Simulation summary

Compound & Symmetry & Case & Method & Remark & Result \\
\hline
HfZr5N6 & Pmmm & +5.4% shear strain between [010] and [100] & DFT-PBEsol & - & mean distance to the nearest neighbour 2.262 Å; shortest distance from Zr to its first shell of neighbours 2.269 Å; longest distance from Zr to its first shell of neighbours 2.303 Å \\
selenium & P3$_1$21, no. 152 & +2.4% shear strain between [0001] and [11-20] & PBE+D3(BJ) & - & mean distance to the nearest neighbour 2.443 Å; shortest distance from Se to its first shell of neighbours 2.442 Å; longest distance from Se to its first shell of neighbours 2.446 Å \\
ordered Ga$_{0.25}$Al$_{0.75}$N & P$\bar{4}$3m, no. 215 & -3% biaxial strain in the (001) plane, other dimensions held & DFT-PBEsol & - & mean distance to the nearest neighbour 1.864 Å; shortest distance from Al to its first shell of neighbours 1.857 Å; longest distance from Al to its first shell of neighbours 1.857 Å \\
1T-hafnium diselenide & - & +1.5% biaxial strain in the (0001) plane, other dimensions held & PBE+D3(BJ) & - & mean distance to the nearest neighbour 2.681 Å; shortest distance from Hf to its first shell of neighbours 2.681 Å; longest distance from Hf to its first shell of neighbours 2.681 Å \\
gallium(III) sulfide & R$\bar{3}$c, no. 167 & on the lattice of In2S3 & DFT-PBE & - & mean distance to the nearest neighbour 2.634 Å; mean distance from the Ga site to its 6 nearest neighbours 2.643 Å \\
titanium monosulfide & R$\bar{3}$m, no. 166 & on the lattice of MnS & DFT-PBEsol & - & mean distance to the nearest neighbour 2.517 Å; mean distance from the Ti site to its 6 nearest neighbours 2.517 Å \\
ordered WS$_{0.5}$Se$_{1.5}$ & Pmn2$_1$, no. 31 & +5.4% shear strain between [100] and [010] & r2SCAN+D3(BJ) & - & mean distance to the nearest neighbour 2.486 Å; shortest distance from S to its first shell of neighbours 2.410 Å; longest distance from S to its first shell of neighbours 2.416 Å \\
GeN₄Si₂Zn & I4̄ & -3% uniaxial strain along [001], other dimensions held & DFT-PBEsol & - & mean distance to the nearest neighbour 1.841 Å; shortest distance from Ge to its first shell of neighbours 2.236 Å; longest distance from Ge to its first shell of neighbours 2.236 Å \\
ordered Hf$_{0.8}$Zr$_{0.2}$C & R$\bar{3}$m, no. 166 & -2.25% biaxial strain in the (0001) plane, other dimensions held & DFT-PBEsol & - & mean distance to the nearest neighbour 2.272 Å; shortest distance from Hf to its first shell of neighbours 2.268 Å; longest distance from Hf to its first shell of neighbours 2.272 Å \\
MgHfO3 & I4/mcm & on the lattice of MgTiO3 & DFT-PBE & - & mean distance to the nearest neighbour 2.000 Å; mean distance from the Hf site to its 6 nearest neighbours 1.969 Å \\
VCaSrO$_4$ & I4mm, no. 107 & -2.4% uniaxial strain along [001], other dimensions held & DFT-PBEsol & - & mean distance to the nearest neighbour 2.014 Å; shortest distance from Sr to its first shell of neighbours 2.315 Å; longest distance from Sr to its first shell of neighbours 2.655 Å \\
WPtS4 & P2/m & on the lattice of WPtSe4 & r2SCAN+rVV10 & - & mean distance to the nearest neighbour 2.437 Å; mean distance from the S site to its 3 nearest neighbours 2.446 Å \\
Mg14CuCoO16 & P4/mmm & -4.5% biaxial strain in the (001) plane, other dimensions held & DFT-PBEsol & - & mean distance to the nearest neighbour 2.005 Å; shortest distance from Co to its first shell of neighbours 2.015 Å; longest distance from Co to its first shell of neighbours 2.089 Å \\
NbSSe & P$\bar{6}$m2, no. 187 & +1.5% uniaxial strain along [1-100], other dimensions held & PBE+D3(BJ) & - & mean distance to the nearest neighbour 2.532 Å; shortest distance from S to its first shell of neighbours 2.480 Å; longest distance from S to its first shell of neighbours 2.489 Å \\
CdAuP3 & C2/m & -3% biaxial strain in the (010) plane, other dimensions held & DFT-PBEsol & - & mean distance to the nearest neighbour 2.289 Å; shortest distance from P to its first shell of neighbours 2.176 Å; longest distance from P to its first shell of neighbours 2.560 Å \\
ordered InSbSe$_{1.5}$Te$_{1.5}$ & Imm2, no. 44 & -3% uniaxial strain along [001], other dimensions held & DFT-r2SCAN & - & mean distance to the nearest neighbour 2.898 Å; shortest distance from Te to its first shell of neighbours 2.976 Å; longest distance from Te to its first shell of neighbours 3.244 Å \\
GaAlSb2 & R3m & +2.25% shear strain between [1-100] and [11-20] & DFT-PBEsol & - & mean distance to the nearest neighbour 2.647 Å; shortest distance from Sb to its first shell of neighbours 2.645 Å; longest distance from Sb to its first shell of neighbours 2.668 Å \\
NbSnSe2Te2 & P2/m & on the lattice of NbPtSe2Te2 & DFT-PBE & - & mean distance to the nearest neighbour 2.679 Å; mean distance from the Sn site to its 6 nearest neighbours 2.807 Å \\
SnHfO4 & Cmmm & on the lattice of SnGeO4 & DFT-PBEsol & - & mean distance to the nearest neighbour 1.972 Å; mean distance from the Hf site to its 6 nearest neighbours 1.999 Å \\
Zn4S3Se & P3m1 & +2% biaxial strain in the (0001) plane, other dimensions held & DFT-PBE & - & mean distance to the nearest neighbour 2.393 Å; shortest distance from S to its first shell of neighbours 2.372 Å; longest distance from S to its first shell of neighbours 2.416 Å \\
ordered SrHf$_{0.5}$Ti$_{0.5}$O$_3$ & I4/m, no. 87 & +3% biaxial strain in the (001) plane, other dimensions held & DFT-PBEsol & - & mean distance to the nearest neighbour 2.136 Å; shortest distance from O to its first shell of neighbours 1.956 Å; longest distance from O to its first shell of neighbours 2.099 Å \\
CrHf$_2$Ti$_3$N$_6$ & P$\bar{6}$, no. 174 & on the lattice of Ti3CrMo2N6 & DFT-PBEsol & doubtful & mean distance to the nearest neighbour 1.985 Å; mean distance from the Hf site to its 6 nearest neighbours 2.130 Å \\
Sc3InAlN5 & R3m & +3% biaxial strain in the (0001) plane, other dimensions held & DFT-PBEsol & - & mean distance to the nearest neighbour 2.240 Å; shortest distance from N to its first shell of neighbours 2.164 Å; longest distance from N to its first shell of neighbours 2.359 Å \\
Ag2Cd & Immm & +2.4% biaxial strain in the (001) plane, other dimensions held & DFT-PBE & - & mean distance to the nearest neighbour 2.979 Å; shortest distance from Cd to its first shell of neighbours 2.979 Å; longest distance from Cd to its first shell of neighbours 3.121 Å \\
Ni$_3$PtSi$_4$ & Pmc2$_1$, no. 26 & +2% uniaxial strain along [100], other dimensions held & DFT-PBE & - & mean distance to the nearest neighbour 2.327 Å; shortest distance from Ni to its first shell of neighbours 2.295 Å; longest distance from Ni to its first shell of neighbours 2.841 Å \\
PtAu$_2$Ag & F$\bar{4}$3m, no. 216 & on the lattice of AgAu2In & DFT-PBEsol & - & mean distance to the nearest neighbour 2.853 Å; mean distance from the Pt site to its 8 nearest neighbours 2.853 Å \\
ordered Mo$_{0.25}$W$_{0.75}$Se$_2$ & - & two-dimensional crystal, +1% biaxial strain in its plane & DFT-r2SCAN & - & mean distance to the nearest neighbour 2.541 Å; height between the outermost atoms 3.300 Å; shortest distance from Se to its first shell of neighbours 2.539 Å; longest distance from Se to its first shell of neighbours 2.546 Å \\
ZrTiO4 & F-43m & on the lattice of GeTiO4 & DFT-PBEsol & doubtful & mean distance to the nearest neighbour 1.722 Å \\
Al$_4$N$_3$As & Pmm2, no. 25 & on the lattice of Ga4N3As & DFT-PBE & - & mean distance to the nearest neighbour 2.043 Å; mean distance from the Al site to its first shell of neighbours 2.009 Å \\
MoTaCN & P3m1, no. 156 & +2.4% shear strain between [0001] and [1-100] & DFT-PBE & - & mean distance to the nearest neighbour 2.184 Å; shortest distance from N to its first shell of neighbours 2.194 Å; longest distance from N to its first shell of neighbours 2.301 Å \\
In3P2Sb & Imm2 & on the lattice of In3As2Sb & DFT-r2SCAN & - & mean distance to the nearest neighbour 2.657 Å; mean distance from the P site to its 4 nearest neighbours 2.641 Å \\
ordered Ge$_{0.75}$Si$_{0.25}$O$_2$ & P2/m, no. 10 & +1.6% uniaxial strain along [001], other dimensions held & DFT-PBE & - & mean distance to the nearest neighbour 1.860 Å; shortest distance from Ge to its first shell of neighbours 1.877 Å; longest distance from Ge to its first shell of neighbours 1.985 Å \\